Computed values

## amorphous indium gallium zinc oxide with an atomic ratio of In:Ga:Zn = 2:3:1, O atom (bonded to 1 In and 2 Ga; 2.53 Å from the defect) at interstitial H (charge -1; as a hydroxyl; nearest metals Ga at 2.5 Å, Ga at 2.6 Å, Ga at 2.6 Å, In at 2.9 Å and In at 2.9 Å)
r2SCAN results
remark: not checked against measurements; a learned potential made the glass; it may ionize in a larger cell; metals trap two of the electrons, and in HSE06 such forms are almost never as stable as charge +1; without the cell's charged background, about 0.2 eV higher per unit of positive charge; with the core hole its sign may differ
O 1s binding energy shift without final-state effects, relative to the O average in the defect-free film: -0.38 eV
ΔE_B(O 1s, initial state) with respect to the same site in the defect-free cell: -0.07 eV

## amorphous indium gallium zinc oxide with an atomic ratio of In:Ga:Zn = 2:1:1, O atom (neighbours Ga at 1.92 Å (which has 5 O), In at 2.08 Å (6 O), In at 2.11 Å (6 O)), pristine, quenched model 4
r2SCAN results
remark: not checked against measurements; a learned potential made the glass
O 1s binding energy shift without final-state effects, relative to the O average in the defect-free film: -0.63 eV

## amorphous In-Ga-Zn oxide (In:Ga:Zn = 4:2:3), O atom (bonded to 1 In, 2 Ga and 1 Zn; 3.42 Å from the defect) at an O vacancy (charge 0; the missing O was bonded to 2 In and 1 Ga; nearest metals Ga at 1.6 Å, In at 1.8 Å, In at 1.9 Å, In at 3.1 Å and Ga at 3.3 Å)
r2SCAN results
remark: not checked against measurements; a learned potential made the glass; with the core hole its sign may differ
O 1s binding energy shift without final-state effects, relative to the O average in the defect-free film: 0.13 eV
ΔE_B(O 1s, initial state) with respect to the same site in the defect-free cell: -0.02 eV

## amorphous Ga-Zn-O with Ga:Zn = 2:1, O atom (bonded to 2 Ga and 1 Zn; 3.40 Å from the defect) at an O vacancy holding one H (charge -1; as H on metal; the missing O was bonded to 2 Ga and 1 Zn; nearest metals Ga at 1.3 Å, Ga at 2.0 Å, Zn at 2.1 Å, Ga at 3.1 Å and Ga at 3.3 Å)
r2SCAN results
remark: not checked against measurements; a learned potential made the glass; metals trap two of the electrons, and in HSE06 such forms are almost never as stable as charge +1; without the cell's charged background, about 0.2 eV higher per unit of positive charge; with the core hole its sign may differ
O 1s binding energy shift without final-state effects, relative to the O average in the defect-free film: 0.05 eV
ΔE_B(O 1s, initial state) with respect to the same site in the defect-free cell: 0.08 eV

## low-density amorphous InGaZnO4 (5.53 g/cm³), O atom (bonded to 1 Ga and 2 Zn; 3.10 Å from the defect) at interstitial H (charge +1; as a hydroxyl; nearest metals Ga at 2.4 Å, In at 2.7 Å, Ga at 2.8 Å, Zn at 2.9 Å and In at 3.5 Å)
r2SCAN results
remark: not checked against measurements; a learned potential made the glass; without the cell's charged background, about 0.2 eV higher per unit of positive charge; with the core hole its sign may differ
O 1s binding energy shift without final-state effects, relative to the O average in the defect-free film: -0.77 eV
ΔE_B(O 1s, initial state) with respect to the same site in the defect-free cell: -0.30 eV

## amorphous In-Ga-O with In:Ga = 1:5, O atom (neighbours Ga at 1.89 Å (which has 4 O), Ga at 1.92 Å (4 O), In at 2.25 Å (5 O), In at 2.53 Å (5 O); 2.51 Å from the defect) at an O vacancy (charge +2; the missing O was bonded to 1 In and 3 Ga; nearest metals In at 2.0 Å, Ga at 2.2 Å, Ga at 2.4 Å, Ga at 2.8 Å and Ga at 3.3 Å)
r2SCAN results
remark: not checked against measurements; a learned potential made the glass; includes a lasting rearrangement of the glass; without the cell's charged background, about 0.2 eV higher per unit of positive charge; with the core hole its sign may differ
O 1s binding energy shift without final-state effects, relative to the O average in the defect-free film: 0.99 eV
ΔE_B(O 1s, initial state) with respect to the same site in the defect-free cell: 0.58 eV

## amorphous Ga2O3, O atom (bonded to 4 Ga; to 3 Ga without the defect; 3.56 Å from the defect) at interstitial H (charge -1; as a hydroxyl; nearest metals Ga at 2.4 Å, Ga at 2.5 Å, Ga at 2.5 Å, Ga at 2.6 Å and Ga at 2.7 Å)
r2SCAN results
remark: not checked against measurements; a learned potential made the glass; metals trap two of the electrons, and in HSE06 such forms are almost never as stable as charge +1; includes a lasting rearrangement of the glass; without the cell's charged background, about 0.2 eV higher per unit of positive charge; with the core hole its sign may differ
O 1s binding energy shift without final-state effects, relative to the O average in the defect-free film: 0.58 eV
ΔE_B(O 1s, initial state) with respect to the same site in the defect-free cell: 0.07 eV

## amorphous In-Zn oxide (In:Zn = 1:3), O atom (bonded to 2 In and 2 Zn; 3.50 Å from the defect) at an O vacancy (charge +2; the missing O was bonded to 1 In and 3 Zn; nearest metals Zn at 2.1 Å, In at 2.2 Å, Zn at 2.3 Å, Zn at 2.4 Å and In at 3.4 Å)
r2SCAN results
remark: not checked against measurements; a learned potential made the glass; includes a lasting rearrangement of the glass; without the cell's charged background, about 0.2 eV higher per unit of positive charge; with the core hole its sign may differ
O 1s binding energy shift without final-state effects, relative to the O average in the defect-free film: 0.02 eV
ΔE_B(O 1s, initial state) with respect to the same site in the defect-free cell: -0.06 eV

## amorphous indium gallium zinc oxide with an atomic ratio of In:Ga:Zn = 3:1:1, O atom (bonded to 2 In, 1 Ga and 1 Zn; 3.42 Å from the defect) at an O vacancy holding one H (charge +1; as H on metal; the missing O was bonded to 1 In and 3 Zn; nearest metals Zn at 2.0 Å, Zn at 2.1 Å, Zn at 2.4 Å, In at 2.5 Å and In at 3.0 Å)
r2SCAN results
remark: not checked against measurements; a learned potential made the glass; without the cell's charged background, about 0.2 eV higher per unit of positive charge; with the core hole its sign may differ
O 1s binding energy shift without final-state effects, relative to the O average in the defect-free film: -0.13 eV
ΔE_B(O 1s, initial state) with respect to the same site in the defect-free cell: -0.07 eV

## amorphous In-Ga-Zn oxide (In:Ga:Zn = 1:4:1), O atom (bonded to 1 In and 2 Ga; 3.40 Å from the defect) at interstitial H (charge +1; as a hydroxyl; nearest metals Ga at 2.5 Å, Zn at 2.5 Å, In at 3.0 Å, Ga at 3.4 Å and In at 3.4 Å)
r2SCAN results
remark: not checked against measurements; a learned potential made the glass; without the cell's charged background, about 0.2 eV higher per unit of positive charge; with the core hole its sign may differ
O 1s binding energy shift without final-state effects, relative to the O average in the defect-free film: -0.28 eV
ΔE_B(O 1s, initial state) with respect to the same site in the defect-free cell: 0.26 eV

## In2O3 in the amorphous phase, O atom (bonded to 4 In; 3.53 Å from the defect) at interstitial H (charge -1; as a hydroxyl; nearest metals In at 2.9 Å, In at 2.9 Å, In at 2.9 Å, In at 3.0 Å and In at 3.0 Å)
r2SCAN results
remark: not checked against measurements; a learned potential made the glass; it may ionize in a larger cell; metals trap two of the electrons, and in HSE06 such forms are almost never as stable as charge +1; includes a lasting rearrangement of the glass; without the cell's charged background, about 0.2 eV higher per unit of positive charge; with the core hole its sign may differ
O 1s binding energy shift without final-state effects, relative to the O average in the defect-free film: -0.17 eV
ΔE_B(O 1s, initial state) with respect to the same site in the defect-free cell: 0.01 eV

## amorphous In-Ga-O with In:Ga = 1:2, O atom (bonded to 1 In and 2 Ga; 3.11 Å from the defect) at an O vacancy holding one H (charge -1; as H on metal; the missing O was bonded to 1 In and 3 Ga; nearest metals In at 2.0 Å, Ga at 2.1 Å, Ga at 2.2 Å, Ga at 2.4 Å and Ga at 3.2 Å)
r2SCAN results
remark: not checked against measurements; a learned potential made the glass; metals trap two of the electrons, and in HSE06 such forms are almost never as stable as charge +1; without the cell's charged background, about 0.2 eV higher per unit of positive charge; with the core hole its sign may differ
O 1s binding energy shift without final-state effects, relative to the O average in the defect-free film: -0.42 eV
ΔE_B(O 1s, initial state) with respect to the same site in the defect-free cell: 0.12 eV

## amorphous In-Ga-Zn oxide (In:Ga:Zn = 3:1:2), O atom (bonded to 3 In and 1 Zn; 3.89 Å from the defect) at interstitial H (charge -1; as a hydroxyl; nearest metals In at 2.3 Å, In at 2.4 Å, In at 2.4 Å, In at 2.8 Å and In at 2.9 Å)
r2SCAN results
remark: not checked against measurements; a learned potential made the glass; it may ionize in a larger cell; metals trap two of the electrons, and in HSE06 such forms are almost never as stable as charge +1; without the cell's charged background, about 0.2 eV higher per unit of positive charge; with the core hole its sign may differ
O 1s binding energy shift without final-state effects, relative to the O average in the defect-free film: 0.17 eV
ΔE_B(O 1s, initial state) with respect to the same site in the defect-free cell: -0.31 eV

## amorphous In-Ga-Zn oxide (In:Ga:Zn = 3:2:1), O atom (bonded to 1 In, 1 Ga and 1 Zn; 2.70 Å from the defect) at an O vacancy holding one H (charge -1; as H on metal; the missing O was bonded to 2 In and 2 Ga; nearest metals Ga at 2.0 Å, In at 2.1 Å, In at 2.2 Å, Ga at 2.2 Å and In at 3.5 Å)
r2SCAN results
remark: not checked against measurements; a learned potential made the glass; metals trap two of the electrons, and in HSE06 such forms are almost never as stable as charge +1; without the cell's charged background, about 0.2 eV higher per unit of positive charge; with the core hole its sign may differ
O 1s binding energy shift without final-state effects, relative to the O average in the defect-free film: -0.39 eV
ΔE_B(O 1s, initial state) with respect to the same site in the defect-free cell: -0.15 eV

## amorphous In-Ga-Zn oxide (In:Ga:Zn = 5:1:3), O atom (bonded to 2 In and 2 Zn; 3.21 Å from the defect) at an O vacancy holding two H (charge 0; as two H on metals; the missing O was bonded to 3 In and 1 Zn; nearest metals In at 1.9 Å, In at 2.5 Å, In at 2.5 Å, Zn at 2.6 Å and In at 3.6 Å)
r2SCAN results
remark: not checked against measurements; a learned potential made the glass; with the core hole its sign may differ
O 1s binding energy shift without final-state effects, relative to the O average in the defect-free film: 0.31 eV
ΔE_B(O 1s, initial state) with respect to the same site in the defect-free cell: -0.01 eV

## amorphous indium gallium zinc oxide with an atomic ratio of In:Ga:Zn = 5:1:6, O atom (bonded to 2 In and 2 Zn; 2.70 Å from the defect) at interstitial H (charge +1; as a hydroxyl; nearest metals Zn at 2.5 Å, Zn at 2.6 Å, In at 2.6 Å, In at 2.6 Å and In at 2.8 Å)
r2SCAN results
remark: not checked against measurements; a learned potential made the glass; without the cell's charged background, about 0.2 eV higher per unit of positive charge; with the core hole its sign may differ
O 1s binding energy shift without final-state effects, relative to the O average in the defect-free film: 0.12 eV
ΔE_B(O 1s, initial state) with respect to the same site in the defect-free cell: -0.08 eV

## amorphous In-Zn-O with In:Zn = 5:1, O atom (bonded to 4 In; to 3 In without the defect; 2.99 Å from the defect) at interstitial H (charge -1; as a hydroxyl; nearest metals In at 2.4 Å, In at 2.6 Å, In at 2.6 Å, In at 2.9 Å and In at 3.0 Å)
r2SCAN results
remark: not checked against measurements; a learned potential made the glass; it may ionize in a larger cell; metals trap two of the electrons, and in HSE06 such forms are almost never as stable as charge +1; includes a lasting rearrangement of the glass; without the cell's charged background, about 0.2 eV higher per unit of positive charge; with the core hole its sign may differ
O 1s binding energy shift without final-state effects, relative to the O average in the defect-free film: 0.72 eV
ΔE_B(O 1s, initial state) with respect to the same site in the defect-free cell: 0.96 eV

## amorphous In-Zn-O with In:Zn = 1:1, O atom (bonded to 2 In and 1 Zn; to 3 In and 1 Zn without the defect; 2.09 Å from the defect) at an O vacancy (charge +2; the missing O was bonded to 3 In and 1 Zn; nearest metals In at 2.1 Å, Zn at 2.5 Å, In at 2.6 Å, In at 2.6 Å and In at 3.5 Å)
r2SCAN results
remark: not checked against measurements; a learned potential made the glass; includes a lasting rearrangement of the glass; without the cell's charged background, about 0.2 eV higher per unit of positive charge; with the core hole its sign may differ
O 1s binding energy shift without final-state effects, relative to the O average in the defect-free film: -0.38 eV
ΔE_B(O 1s, initial state) with respect to the same site in the defect-free cell: -0.08 eV

## amorphous In-Ga-O with In:Ga = 2:1, O atom (bonded to 3 Ga; 3.69 Å from the defect) at interstitial H (charge +1; as a hydroxyl; nearest metals Ga at 2.5 Å, Ga at 2.6 Å, In at 2.7 Å, In at 2.8 Å and In at 2.9 Å)
r2SCAN results
remark: not checked against measurements; a learned potential made the glass; without the cell's charged background, about 0.2 eV higher per unit of positive charge; with the core hole its sign may differ
O 1s binding energy shift without final-state effects, relative to the O average in the defect-free film: 0.69 eV
ΔE_B(O 1s, initial state) with respect to the same site in the defect-free cell: 0.04 eV

## amorphous In-Zn-O with In:Zn = 1:2, O atom (bonded to 3 In and 1 Zn; to 2 In and 2 Zn without the defect; 3.84 Å from the defect) at interstitial H (charge +1; as a hydroxyl; nearest metals Zn at 2.5 Å, Zn at 2.5 Å, In at 2.7 Å, In at 2.9 Å and Zn at 3.1 Å)
r2SCAN results
remark: not checked against measurements; a learned potential made the glass; includes a lasting rearrangement of the glass; without the cell's charged background, about 0.2 eV higher per unit of positive charge; with the core hole its sign may differ
O 1s binding energy shift without final-state effects, relative to the O average in the defect-free film: 0.04 eV
ΔE_B(O 1s, initial state) with respect to the same site in the defect-free cell: 0.08 eV

## amorphous indium gallium zinc oxide with an atomic ratio of In:Ga:Zn = 2:1:2, O atom (bonded to 1 In, 1 Ga and 2 Zn; 2.48 Å from the defect) at an O vacancy holding one H (charge +1; as H on metal; the missing O was bonded to 2 In and 2 Zn; nearest metals Zn at 1.8 Å, Zn at 1.9 Å, In at 2.2 Å, In at 2.6 Å and Ga at 3.4 Å)
r2SCAN results
remark: not checked against measurements; a learned potential made the glass; without the cell's charged background, about 0.2 eV higher per unit of positive charge; with the core hole its sign may differ
O 1s binding energy shift without final-state effects, relative to the O average in the defect-free film: 0.59 eV
ΔE_B(O 1s, initial state) with respect to the same site in the defect-free cell: 0.23 eV

## amorphous In-Zn oxide (In:Zn = 1:5), O atom (bonded to 4 Zn; 3.43 Å from the defect) at interstitial H (charge -1; as H on metal; nearest metals Zn at 1.6 Å, Zn at 1.7 Å, Zn at 2.4 Å, Zn at 2.6 Å and Zn at 3.1 Å)
r2SCAN results
remark: not checked against measurements; a learned potential made the glass; usually not the lowest form at this charge; without the cell's charged background, about 0.2 eV higher per unit of positive charge; with the core hole its sign may differ
O 1s binding energy shift without final-state effects, relative to the O average in the defect-free film: 0.17 eV
ΔE_B(O 1s, initial state) with respect to the same site in the defect-free cell: -0.05 eV

## amorphous Ga-Zn-O with Ga:Zn = 1:2, O atom (bonded to 2 Ga and 1 Zn; to 2 Ga and 2 Zn without the defect; 3.98 Å from the defect) at interstitial H (charge +1; as a hydroxyl; nearest metals Zn at 2.3 Å, Zn at 2.4 Å, Ga at 2.5 Å, Zn at 2.5 Å and Zn at 2.6 Å)
r2SCAN results
remark: not checked against measurements; a learned potential made the glass; without the cell's charged background, about 0.2 eV higher per unit of positive charge; with the core hole its sign may differ
O 1s binding energy shift without final-state effects, relative to the O average in the defect-free film: 0.35 eV
ΔE_B(O 1s, initial state) with respect to the same site in the defect-free cell: 0.04 eV

## amorphous indium gallium zinc oxide with an atomic ratio of In:Ga:Zn = 1:1:2, O atom (bonded to 4 In; 3.52 Å from the defect) at an O vacancy holding one H (charge +1; as H on metal; the missing O was bonded to 2 In and 2 Zn; nearest metals Zn at 1.9 Å, In at 2.1 Å, In at 2.5 Å, Zn at 3.0 Å and Ga at 3.4 Å)
r2SCAN results
remark: not checked against measurements; a learned potential made the glass; without the cell's charged background, about 0.2 eV higher per unit of positive charge; with the core hole its sign may differ
O 1s binding energy shift without final-state effects, relative to the O average in the defect-free film: 0.20 eV
ΔE_B(O 1s, initial state) with respect to the same site in the defect-free cell: 0.07 eV